DFT results

r2SCAN+rVV10 predicts that a freestanding (101)-oriented tetragonal HfO2 (P42/nmc) thin film with a thickness of 5 cation layers (planes indexed using lattice constants 3.6, 3.6, 5.2 Å, after adsorption of 1 HCl on each face of the 45 Å² cell) (remark: not checked against measurements; the bare film is only metastable) has an energy of adsorption on the initially bare film, per HCl (negative when energetically favoured) of -2.195 eV.

HSE predicts that a Si–vacancy defect pair (Si_Ga–Vac_Ga) in cubic gallium arsenide (charge -1, spin 1/2, about C1 symmetry, nucleus: As with 3 Ga at 2.42 to 2.46 Å, 3.6 Å from the atom with the most spin) (remark: the isotropic part lacks core polarization; in a test radical the isotropic part was over 25% off the all-electron value) has a principal HFCC A(⁷⁵As), smallest in magnitude of 169 MHz, a ⁷⁵As hyperfine principal component A2 (ordered by magnitude) of 171 MHz and a ⁷⁵As hyperfine principal component Azz (largest in magnitude) of 263 MHz.

PBEsol on HSE06 geometries predicts that an Al–Au defect pair (Al_Si–Au_Si) in diamond cubic silicon [Fd-3m] (charge 0, spin 1, about C3v symmetry, nucleus: Si with 3 Si at 2.34 to 2.37 Å and 1 Al at 2.43 Å, 4.05 Å from the atom with the most spin, mean of 3 alike) (remark: the ground state is unsure) has a net spin within the atom's Voronoi cell of 0.037 electrons.

r2SCAN on HSE06 geometries predicts that substitutional Re on the Al site (Re_Al) in alpha-aluminum oxide [R-3c] (charge -1, spin 1/2, about C1 symmetry, nucleus: Al with 6 O at 1.85 to 2.00 Å, 3.55 Å from the atom with the most spin) (remark: the isotropic part lacks core polarization) has a ²⁷Al isotropic hyperfine coupling constant of 18.4 MHz and a ²⁷Al anisotropic hyperfine constant b (A∥ = a + 2b) of 1.30 MHz.